Computed values

compound, space group, theory, result
MgInGaTe4, I-4, r²SCAN+rVV10, formation energy -0.59 eV/atom
Tl4Nb4O13, Pmma, r²SCAN+rVV10, theoretical density 7.82 g/cm³; energy relative to the most stable decomposition products -2 meV/atom; energy of cohesion 5.79 eV/atom